clean (0001)-oriented α-Al2O3 surface, surface Al atom (bonded to 3 O, and to C of the adsorbate; 0.4 Å above the adsorbate-free surface's top heavy atom; one of 2 alike) beside intact adsorbed AlMe2(OiPr), coverage = 0.73/nm2 by r2SCAN+rVV10 (remark: at best metastable, as a reacted form is lower) → d_min(Al–O) 1.72 angstrom, largest bonded Al–O distance 1.78 angstrom, Al–C bond length to the adsorbate 2.12 angstrom